{"compound": "TaRhCu4", "space_group": "F-43m", "method": "HSE03", "DOS near EF (about ±0.4 eV) [states/eV per atom]": 0.259}
{"compound": "Y2C3N6", "space_group": "C2/m", "method": "HSE06", "cell parameter a [angstrom]": 14.30, "lattice parameter b [angstrom]": 3.792, "unit-cell parameter c [angstrom]": 5.202, "conventional unit cell angle β [degrees]": 96.05}
{"compound": "Co3IrAl4", "space_group": "Pmmm", "method": "LDA", "DOS near EF (about ±0.4 eV) [states/eV per atom]": 0.451}
{"compound": "Ag2NiCr2Se6", "space_group": "C2/m", "system": "neutral Ag-on-Cr antisite, 33-atom cell", "method": "PBEsol", "DOS near EF (about ±0.4 eV) [states/eV per atom]": 0.456, "spin polarization around the Fermi energy [%]": 8.65, "cell spin magnetic moment [μ_B]": 2.411, "maximum spin magnetic moment on a single atom [μ_B]": 2.706}
{"compound": "Zr3CN2", "space_group": "P-6m2", "method": "SCAN", "remark": "doubtful: it includes the strain energy of another functional's geometry", "formation energy per atom [eV per atom]": -1.6}
{"compound": "(101)-oriented Fe5Al4Si surface", "space_group": "P4/mmm", "system": "11.0-Å-thick slab", "method": "PBEsol", "calculated band gap [eV]": 0.0}
{"compound": "Mn2SnPb3", "space_group": "Fmm2", "method": "PBEsol", "net spin moment [μB per atom]": 0.9}
{"compound": "HgZn6S5Se2", "space_group": "Cm", "system": "arsenic at the sulfur position (As_S) (site 1 of 5), 1-in-15 replacement", "method": "PBEsol", "remark": "doubtful: it relaxed to a cell whose proportions differ from the given one's by over 8%", "ΔE_sub [eV]": 2.3}
{"compound": "PtPd2Ni5", "space_group": "Pmm2", "system": "neutral Pd-on-Pt antisite, 32-atom cell, from the pure elements", "method": "PET-OMat-S (machine-learned potential)", "formation enthalpy [eV]": 0.3}
{"compound": "Cd4MgS3Te2", "space_group": "Cm", "method": "r²SCAN", "formation energy per atom [eV per atom]": -0.8}
{"compound": "GaAl4N2P3", "space_group": "I-4m2", "method": "PBEsol", "Voigt–Reuss–Hill shear modulus [GPa]": 58.20, "Hill-averaged Young's modulus [GPa]": 149.3, "C11 [GPa]": 206.7, "C12 [GPa]": 67.23, "C13 [GPa]": 90.60, "C33 [GPa]": 132.7}
{"compound": "fluorite calcium fluoride", "system": "palladium at the calcium position (Pd_Ca), 1-in-8 replacement", "method": "PBEsol", "ΔE_sub [eV]": 9.5}
{"compound": "Ti3CuAg2S8", "space_group": "R-3m", "method": "PBEsol", "C33 [GPa]": 136.7, "C44 [GPa]": 7.05, "maximum phonon frequency at Γ (simulation cell) [cm⁻¹]": 387.3, "alloy formation enthalpy from the R-3m parent compounds Ti3Cu3S8 and Ti3Ag3S8 [meV/atom]": 14.07, "Poisson's ratio νH in the Hill approximation": 0.417, "longitudinal acoustic velocity (polycrystalline average) [km s⁻¹]": 5.061}
{"compound": "La4RuAu", "space_group": "C2/c", "system": "(010) surface, 12.7 Å film", "method": "PET-OMAD-S (machine-learned potential)", "surface energy per unit area [J/m^2]": 0.6}
{"compound": "MgAlGaO4", "space_group": "Imma", "method": "RPA@r2SCAN", "formation energy per atom [eV per atom]": -2.9}
{"compound": "indium phosphide", "system": "thin film exposing the (100) face, ~14 Å thick, outermost P replaced by As", "method": "HISS", "ionization potential [eV]": 5.6}
{"compound": "Sc13Cu12BO26", "space_group": "R-3", "method": "PBEsol", "calculated maximum bandgap in the neighbourhood of the Fermi energy [eV]": 2.243, "calculated HOMO-LUMO gap [eV]": 0.000}
{"compound": "calcium titanate", "space_group": "Imma", "system": "neutral vacancy on the titanium sublattice (V_Ti), 40-atom supercell, elemental reference states", "method": "SCAN+rVV10", "remark": "doubtful: it includes the strain energy of another functional's geometry", "formation enthalpy [eV]": 16.5}
{"compound": "TaSn2S4Se2", "space_group": "C2/m", "method": "mBEEF", "calculated band gap [eV]": 0.0}
{"compound": "TaMo2", "space_group": "P-3m1", "system": "neutral Ta vacancy, 36-atom cell, Mo-rich", "method": "PBEsol", "formation enthalpy [eV]": 4.1}
{"compound": "HfPtPd2", "space_group": "P4/mmm", "method": "r²SCAN", "remark": "doubtful: the average over energy may be far from the value at the Fermi level itself, and can even change the other way", "DOS near EF (about ±0.4 eV) [states/eV per atom]": 0.305}
{"compound": "V2Se3", "space_group": "C2/m", "system": "sheet, 1 layer", "method": "HSE06+D3(BJ)", "remark": "doubtful: it includes the strain energy of another functional's geometry", "formation energy per atom [eV per atom]": -0.6}
{"compound": "silver astatide", "space_group": "F-43m", "system": "neutral vacancy on the astatine sublattice (V_At), 32-atom host supercell", "method": "r²SCAN", "average nearest-neighbor outward relaxation at the defect site [angstrom]": 2.730, "largest host-atom relaxation distance [angstrom]": 2.730}
{"compound": "YGaI4", "space_group": "C2/m", "method": "LDA", "remark": "doubtful: it includes the strain energy of another functional's geometry", "formation energy per atom [eV per atom]": -1.4}
{"compound": "Mg2C3", "space_group": "Pnnm", "system": "Cd substituting for Mg, 1 in 16", "method": "r2SCAN+rVV10", "calculated maximum bandgap in the neighbourhood of the Fermi energy [eV]": 1.839, "calculated HOMO-LUMO gap [eV]": 1.839}
{"compound": "Ti5Mn4Fe", "space_group": "P4/mmm", "method": "PBEsol", "net spin moment [μB per atom]": 0.0}
{"compound": "(100)-oriented SrB2C2 surface", "space_group": "I4/mcm", "system": "10.8-Å-thick slab", "method": "r²SCAN", "ionization potential [eV]": 4.6}
{"compound": "SbS", "space_group": "P-3m1", "system": "neutral sulfur-on-antimony antisite defect (S_Sb) (site 3 of 3), S-rich environment, 36 atoms per supercell", "method": "MACE-MPA-0 (machine-learned potential)", "remark": "doubtful: it includes the strain energy of another functional's geometry", "formation enthalpy [eV]": -0.6}
{"compound": "IrO2", "space_group": "Pa-3", "system": "F substituting for O, 1 in 16", "method": "PBEsol", "ΔE_sub [eV]": 0.4}
{"compound": "NaLiAg4Cl6", "space_group": "Cmmm", "method": "PBEsol", "orientationally averaged effective hole mass (harmonic average) [m₀]": 0.681, "Voigt–Reuss–Hill shear modulus [GPa]": 10.76, "Hill-averaged Young's modulus [GPa]": 30.03, "maximum phonon frequency at Γ (simulation cell) [cm⁻¹]": 226.4, "alloy formation enthalpy from the I4/mmm parent compounds NaAg2Cl3 and LiAg2Cl3 [meV/atom]": 1.122, "Poisson's ratio νH in the Hill approximation": 0.396}
{"compound": "Ta2Nb7", "space_group": "C2/m", "method": "PBEsol", "mean atomic volume [Å³/atom]": 18}
{"compound": "HfSnS2Te2", "space_group": "Imma", "system": "arsenic at the tellurium position (As_Te), 1-in-8 replacement", "method": "PBEsol", "DOS near EF (about ±0.4 eV) [states/eV per atom]": 0.319}